DFT results

* Sr₇Bi₂S₁₀ in C2, monoclinic: r2SCAN+rVV10 bulk modulus B 44 GPa
* Cs12Ag5BiCuV5Te24 in P1: HSE calculated band gap Eg 1.34 eV
* MnAl₂As₃ in R3m, rhombohedral: r²SCAN volume 21.7 Å3/atom
* Ho2ErB6 in P6/mmm, (0001) surface: r2SCAN+rVV10 surface energy per unit area 3.17 J/m^2
* YBi₃O₆ in P2/c, monoclinic: r2SCAN+U density 7.81 g/cm^3
* ScCu₄In in F-43m, cubic: DFT-LDA density 8.42 g/cm^3, total density of states (TDOS) at EF 0.06 per eV per atom
* Ga2SiTe in I-42d, (102) surface: r2SCAN+rVV10 surface energy per unit area 0.85 J/m^2
* HfTi₄N₆ (013) in Cmcm, orthorhombic: r²SCAN surface energy per unit area 2.06 J/m^2
* ordered NaIn₀.₅Al₀.₅Se₂ in I-42m, tetragonal: r²SCAN hydrogenic donor ionization energy ED 18.7 meV, effective donor Bohr radius aD 25.8 Å, static relative permittivity εr screening a point charge 14.9
* K₂ZnZrSe₃S in Cm, monoclinic: DD-r2SCANH with spin-orbit coupling calculated band gap Eg 1.81 eV
* Pb₂TiO₄ in P4₂/mbc, tetragonal: vdW-DF3-opt2 volume 16.3 Å3/atom
* Ti₄Ni₅Sb₅ (101) in I-4, tetragonal, spin-restricted: r²SCAN surface energy per unit area 1.52 J/m^2
* Mn2Be6Si in P-3m1: r²SCAN bulk modulus B 137 GPa
* YHf₂VO₈ (110) in I-42m, tetragonal: r²SCAN surface energy per unit area 1.46 J/m^2
* RhPd₆Ag₇Zn₆ in Cm, monoclinic: r²SCAN volume 15.1 Å3/atom
* monoclinic Sr₂CoWO₆: r2SCAN+U oxygen evolution overpotential η 0.54 V, ΔG_O* − ΔG_OH* 1.76 eV, OH* binding free energy ΔG_OH -0.12 eV, absolute deviation of the OH* → O* reaction free energy from 1.6 eV 0.16 eV
* Ba6SrCuSn8O24 in Amm2: r2SCANh density 6.92 g/cm^3, E_compound − E_competing phases 39 meV atom⁻¹
* Cs₃LaF₆ (100) in Ia-3, cubic: r2SCAN+rVV10 surface energy per unit area 0.30 J/m^2
* LaNiO₃ in P2₁/c, monoclinic: r²SCAN density 6.15 g/cm^3, E_compound − E_competing phases 78 meV atom⁻¹, E_coh per atom 5.83 eV/atom [measured: LaNiO3 (rhombohedral, R-3c): density 7.219 g/cm³]
* KZr₄Ge₄Sb₂Te₂ in I4/mmm, tetragonal: r2SCAN+rVV10 formation energy from the elements -0.84 eV/atom
* LaNiIrAs₂ (111) in P4/nmm, tetragonal, spin-restricted: r²SCAN vacuum work function 3.98 eV
* Sc3HfC2 in P-3m1: r²SCAN modulus of rigidity (G) 62 GPa, Young's modulus of elasticity 153 GPa
* Co₁₅RuAl₁₅B in Cm, monoclinic: r²SCAN formation energy from the elements -0.48 eV/atom
* RbTi₄N₅ in R-3m, rhombohedral: r²SCAN modulus of rigidity (G) 120 GPa, Young's modulus of elasticity 300 GPa